When interstitial Ni atom at a perfect basal ⟨a⟩ screw dislocation in gallium nitride GaN in P6_3mc, no. 186 (Burgers vector 1/3⟨11-20⟩, line along ⟨11-20⟩, core structure: shuffle set, in the middle of a six-membered ring, one defect per 12.7 Å of line) is calculated with r²SCAN, the d_min(Ni–X) in bulk, X = any neighboring atom, charge state +1 is 1.84 angstrom, the net charge on the nickel atom from Löwdin population analysis, for the bulk defect with total charge +1 is 0.88 e and the Hirshfeld moment on the Ni atom in the bulk crystal (q = +1) is 0.73 μ_B.